Simulation summary

According to PBE+D3(BJ), ordered MoSe0.75S1.25 (Cm, monoclinic) has a volume of 18.2 Å³/atom. According to SCAN, HfZr4C2N3 (R3m, rhombohedral) (8 GPa) has a calculated band gap of 0.00 eV. According to MEAM (force field), 2H-aluminum nitride (biaxial ε_∥ = +1.6%, (11-20) plane) has a lowest optical phonon at the zone centre (negative if imaginary) of 181.8 cm⁻¹. According to AM05, KCo2Zn9 (P6/mmm, hexagonal) (3 GPa) (remark: doubtful: the cell's symmetry or starting geometry may have kept it from a lower structure) has a volume of 15.6 Å³/atom. According to vdW-DF-C09, Ge2SbGaTe5 (P3m1, trigonal) (biaxial ε_∥ = +2%, (0001) plane) has a volume of 28.8 Å³/atom. At the PBEsol level, ordered Hf0.5Zr0.5O2 (C2/m, monoclinic) (ordering with C2/m symmetry, 75% of pairs unlike) shows an energy relative to the C2/m order with 25% unlike pairs of -0.512 meV/atom. At the PBEsol level, ordered W0.5Mo0.5Pt (Pmm2, orthorhombic) shows a density of states within about 0.2 eV of the Fermi level of 0.700 states/eV per atom and a mean Fermi velocity of 3.734 10⁵ m/s. According to r²SCAN, ordered MoSe1.5Te0.5 (P3m1, trigonal) (biaxial ε_∥ = +0.75%, (0001) plane) (remark: doubtful) has a mean electron effective mass of 0.55 m_e. Experiment gives SiSe2 (phase not stated) a band gap of 2.4 eV. At the GW (G0W0 from PBEsol) level, orthorhombic SiSe2 (Ibam) shows a calculated band gap of 3.10 eV. According to SevenNet-0 (machine-learned potential), InScSe3 (P63/mmc, hexagonal) has a bulk modulus of 55 GPa. According to PET-OMAD-S (machine-learned potential), La3CI5 (P-1) has a formation energy of -1.34 eV/atom. According to LDA, ordered HgSe0.5Te0.5 (R3m, rhombohedral) (at the lattice parameters of Cd2SeTe) has a lowest optical phonon at the zone centre (negative if imaginary) of 17.65 cm⁻¹.